First-principles data

* BaAc₃Cu₂N₄ (space group No. 38), compare: mixture: LDA against the same mixture relaxed again formation energy with respect to competing phases (LDA) -29 meV/atom
* Zr₂₁Si₆C₆N₂₂ (space group No. 164), compare: mixture: LDA against the same mixture relaxed again formation energy with respect to competing phases (LDA) 13 meV/atom
* Hf₅Ti₂N₈ (space group No. 71), compare: mixture: LDA against the same mixture relaxed again formation energy with respect to competing phases (LDA) 24 meV/atom
* Cu₃VO₄ (space group No. 121), compare: mixture: LDA against the same mixture relaxed again formation energy with respect to competing phases (LDA) 3 meV/atom
* NbPS (space group No. 71), compare: mixture: LDA against the same mixture formation energy with respect to competing phases (LDA) 32 meV/atom
* CaTaN₂ (space group No. 227), compare: mixture: LDA against the same mixture relaxed again formation energy with respect to competing phases (LDA) -64 meV/atom
* Sm₃Ru₄Ge₁₃ (space group No. 223), compare: mixture: LDA against the same mixture formation energy with respect to competing phases (LDA) 8 meV/atom
* K2HgSnS4 (space group I-42m), compare: mixture: LDA against the same mixture relaxed again formation energy with respect to competing phases (LDA) -14 meV/atom